Compound  Symmetry  Theory  Bulk elastic modulus [GPa]
Mo4ReS8Se2  #8  rVV10  45